Crystal, System, Functional, Remark, Result
β-Si3N4(0001) functionalized with NH2 at 6.0/nm² and NH at 6.0/nm², "band of the antisymmetric N-H stretch of weakly hydrogen-bonded NH2 bonded to Si (3 modes per cell) at the reacting site before the step N-H* + HfCp(NMe2)3 → N-Hf(C5H5)(NMe2)2* + HNMe2, cell covering 1.5 square nanometres", rev-vdW-DF2, not checked against measurements, "infrared intensity (per cell, field normal to the surface) 11 km/mol"
OH-terminated α-cristobalite SiO2(101) with 4.9 single Si-OH groups per nm², "band of the bend of OH bonded to Si (the highest in wavenumber of 3 such; one mode per cell) at the reacting site after the step Mo(CO)6 → Mo(CO)5* + CO, cell covering 1.6 square nanometres", DFT (PBEsol), "not checked against measurements; the product may have lower forms; rough, from few k-points", "infrared intensity (per cell, summed over both in-plane directions) 150 km/mol"
clean Si0.5Ge0.5(001)-2×1, "band of the bend of SiH bonded to two Ge and Si (2 modes per cell) at the reacting site after the step SiH2Cl2(g) → SiHCl2* + H* (at the two atoms of one dimer (bare Si and bare Si)), cell covering 2.5 square nanometres", DFT (PBEsol), "not checked against measurements; the product may have lower forms; rough, from few k-points", "infrared intensity (per cell, summed over both in-plane directions) 720 km/mol"
clean Si(001)-2×1, "band of the umbrella of SiH3 bonded to Ge (one mode per cell) at the reacting site after the step SiH4(g) → SiH3* + H* (at neighbouring atoms of two dimers in one row (bare Ge and bare Ge)), 2.4 nm² cell", r²SCAN+rVV10, "not checked against measurements; this method's intensities are noisy on Si and Ge, and weak ones by twofold or more; the product may have lower forms", "infrared intensity (per cell, field normal to the surface) 150 km/mol"
AlN(0001) with NH2 and NH3 coadsorbed in a 3:1 ratio and occupying all top-layer Al sites, "band of the rock of NH3 bonded to Al (6 modes per cell), cell covering 1.0 square nanometres", r²SCAN+rVV10, not checked against measurements; the slab has an unscreened polarization field, "infrared intensity (per cell, field normal to the surface) 6.8 km/mol"
hydroxyl-terminated α-Al2O3(0001) (15.3 μ-OH/nm²), "band of the bend of OH bonded to two Al and Hf (the 3rd highest in wavenumber of 3 such; one mode per cell) at the reacting site after the step O-H* + O-HfCl3* → (O)2HfCl2* + HCl (earlier: HfCl4 binds at O-H and loses Cl as HCl), cell covering 1.4 square nanometres", rev-vdW-DF2, not checked against measurements; the product may have lower forms, "infrared intensity (per cell, field normal to the surface) 2.7 km/mol"
"Ge(100)-(2×1), with one H on each dimer atom", "band of the rock of CH3 bonded to N (the 2nd highest in wavenumber of 3 such; 3 modes per cell) at the reacting site after the step Ge-H* + Hf(NMe2)4 → Ge-Hf(NMe2)3* + HNMe2, 1.3 nm² cell", rev-vdW-DF2, not checked against measurements; the product may have lower forms, "infrared intensity (per cell, field normal to the surface) 6.3 km/mol"